Simulation summary

According to DFT-r2SCAN, hexagonal Al5C3N (P6_3mc) (-1.5% equibiaxial strain in (10-10)) has a static dielectric constant ε0 of 14. According to r²SCAN+D3(BJ)-ATM, Ca2ThS4 (Cmmm) (-4.5% uniaxial strain along [001], other dimensions held) has a static dielectric constant ε0 of 11.